Simulation summary

revTPSS predicts that Fe1 Ir5 (No. 12) has a net spin moment of 0.00 Bohr magnetons per atom.

HSE06 gives magnesium indium oxide (MgIn<sub>2</sub>O<sub>4</sub>) (No. 74) a net spin moment of 0.00 Bohr magnetons per atom.

r2SCAN predicts that Hg2GeSiP4 (I-4) has a net spin moment of 0.00 Bohr magnetons per atom.

r2SCAN predicts that Ca2 Lu1 O6 Sb1 (No. 148) has a net spin moment of 0.00 Bohr magnetons per atom.

HSE06 predicts that Mo3 O12 Pr2 (No. 15) (remark: 4f moments left out) has a net spin moment of 0.00 Bohr magnetons per atom.

r²SCAN+rVV10 predicts that Os1 S1 Sb1 (No. 14) has a net spin moment of 0.00 Bohr magnetons per atom.

r2SCAN gives As4 Re1 (No. 2) a net spin moment of 0.00 Bohr magnetons per atom.

r²SCAN+rVV10 predicts that Al8 Ca1 Cu4 (No. 139) has a net spin moment of 0.00 Bohr magnetons per atom.

r2SCAN predicts that barium orthogermanate (Ba<sub>2</sub>GeO<sub>4</sub>) (No. 62) has a net spin moment of 0.00 Bohr magnetons per atom.

r2SCAN gives Fe3 Si1 Zr2 (No. 194) a net spin moment of 0.74 Bohr magnetons per atom.

r²SCAN+rVV10 predicts that Cd23 Hg8 Os1 Te32 (No. 16) has a net spin moment of 0.00 Bohr magnetons per atom.

r2SCAN predicts that Hf3 Ir1 (No. 121) (remark: the magnetic order is undecided) has a net spin moment of 0.06 Bohr magnetons per atom.

r²SCAN+rVV10 gives LaZnSbO (P4/nmm) a net spin moment of 0.00 Bohr magnetons per atom.

r2SCAN gives LiSrN (P42/mmc) a net spin moment of 0.00 Bohr magnetons per atom.

HSEsol predicts that Au3 Bi4 La3 (No. 220) has a net spin moment of 0.00 Bohr magnetons per atom.

PBEsol predicts that C4 Nb1 Ta5 (No. 12) has a net spin moment of 0.00 Bohr magnetons per atom.

r²SCANh predicts that WCr11Si24 (F222) has a net spin moment of 0.00 Bohr magnetons per atom.

PBEsol gives Ge5 Ti6 (No. 72) a net spin moment of 0.00 Bohr magnetons per atom.

rev-vdW-DF2 predicts that NdRhCl (R-3m) (remark: 4f moments left out) has a net spin moment of 0.00 Bohr magnetons per atom.

r²SCAN+rVV10 gives Cs2 S3 Si1 (No. 12) a net spin moment of 0.00 Bohr magnetons per atom.

r²SCAN+rVV10 gives TCP (Ca<sub>3</sub>(PO<sub>4</sub>)<sub>2</sub>) (No. 166) a net spin moment of 0.00 Bohr magnetons per atom.

r2SCAN gives BaZnAs2O7 (P21/c) a net spin moment of 0.00 Bohr magnetons per atom.

r2SCAN gives filled skutterudite PrRu₄As₁₂ (remark: 4f moments left out) a net spin moment of 0.00 Bohr magnetons per atom.

HSE06 predicts that CaFe2O4-type BaEr<sub>2</sub>O<sub>4</sub> (remark: 4f moments left out) has a net spin moment of 0.00 Bohr magnetons per atom.